oxygen vacancy with incorporated hydrogen near the interface between amorphous ZrO$_2$ and the amorphous Al$_2$O$_3$ beneath it (1.8 Å into the amorphous ZrO2 from interface 1) was studied in HISS (remark: one site in one model; a lower structure may be missing; the passivant doesn't stay bonded at the defect; its depth differs with its charge; not checked against measurements), where its passivation energy with respect to molecular H$_2$ for E$_F$ at midgap of amorphous ZrO$_2$ (exothermic < 0) equals -0.05 eV.

a Si vacancy with 3 added H atoms near the Si$_2$N$_2$O/Si(001) interface (3.5 Å into the Si from interface 1) was studied in DFT (r2SCAN) (remark: one site in one model; a broken-symmetry spin state; an unsure charge correction; not checked against measurements), where its energy of passivation with H$_2$ molecules as the source or sink of atoms (E$_F$ midway between the Si VBM and CBM, negative if exothermic) equals -3.48 eV.

Within DFT (r2SCAN), an N dangling bond (backed by two Si) with added H near the interface of Si$_3$N$_4$ on the polar faces of Al$_{0.25}$Ga$_{0.75}$N (2.6 Å into the amorphous Si3N4 from interface 2, the N face, (000-1), of Al0.25Ga0.75N against Si3N4) (remark: one site in one model; a lower structure may be missing; not checked against measurements) is found to have a passivation reaction energy relative to H$_2$ molecules, with the Fermi level at Al$_{0.25}$Ga$_{0.75}$N midgap (negative if exothermic) of -1.76 eV.